CoIn2Na3O6 (C2/m, #12), nitrogen at the oxygen position (6-fold site), with 16.7% nitrogen; hybrid DFT (HSE06) (remark: doubtful); calculated widest gap near the Fermi level: 1.553 eV
beta-Si3N4 (P63/m), neutral O interstitial, 28-atom cell; BLYP; calculated widest gap near the Fermi level: 3.851 eV; calculated gap between filled and empty levels: 3.851 eV [experimental value: undoped Si3N4 (amorphous): band gap = 5.0 eV (298 K)]